DFT results

the hydrolysis of the Ge–F bond in [GeF4–F]⁻ by H2O in aqueous solution (model with 3 extra explicit waters, reacting associatively in pure water) was studied in LC-ωPBE-D3(BJ)/SMD//B3LYP-D4 (remark: this method missed its lab check; in ωB97M-V/SMD it lies below a neighboring minimum, so is no barrier from that side), where its Gibbs energy of the second transition state relative to the separated reactants (H transfer, 25 °C) equals -16.1 kJ/mol.